## zinc-blende AsGa, (O_As + Se_As) complex, charge +1, spin 1/2, about Cs symmetry, nucleus: As with 4 Ga at 2.45 to 2.47 Å, 10.24 Å from the atom with the most spin
PBEsol on HSE06 geometries results
remark: this charge is never the stable one; rough, as it's sensitive to the k-mesh
quadrupole coupling eQVzz/h of ⁷⁵As: -10.4 MHz